* Hf-Zr compound HfZr in P-3m1, no. 164: PET-OMAD-S (machine-learned potential) formation energy 0.0 eV/atom
* CdZnSi in P-6m2: optB88-vdW density of states within about 0.2 eV of the Fermi level 0.422 states/eV per atom
* Ni-Cu-Al compound NiCu5Al2 in R-3m, no. 166, ε_biax = -3% in the (11-20) plane: DFT (PBEsol) density of states within about 0.2 eV of the Fermi level 0.303 states/eV per atom, mean in-plane stress, positive in tension -11.12 GPa
* YLuSi2O7 in C2, no. 5, ε_biax = -0.8% in the (001) plane: PET-OMAD-S (machine-learned potential) energy relative to the unstrained cell 0.984 meV/atom, mean in-plane stress, positive in tension -1.537 GPa
* Ge3Si3N8 in P-6, no. 174, +1% uniaxial deformation along [0001]: optB88-vdW computed smallest direct gap 2.877 eV
* In3P2As in Cm: DFT (PBE) formation energy -0.2 eV/atom
* ZnSn2GeO4 in Cm, no. 8: rev-vdW-DF2 formation energy -1.3 eV/atom
* W2N (ditungsten nitride) in I41/amd, no. 141: PBE+rVV10L computed band gap 0.0 eV
* Zr2NbN3 (zirconium niobium nitride) in P-6m2, no. 187: DFT (PBE) volume 12 Å³/atom
* Sn2CrWTe6 (tin chromium tungsten telluride), two-dimensional crystal: DFT (PBE) net magnetic moment 0.3 μB/atom
* BaCaTa2O6 (barium calcium tantalum oxide) in I-42m, no. 121, at the lattice parameters of SrCaTa2O6: DFT (PBEsol) computed band gap 0.0 eV
* Ru3Cu in Pmm2: DFT (r2SCAN) density of states within about 0.2 eV of the Fermi level 1.171 states/eV per atom, mean Fermi velocity 2.931 10⁵ m/s